Simulation summary

## Bi2SnS4 (space group R-3m)
DFT-r2SCAN results
electronic permittivity by r2SCAN: 15.57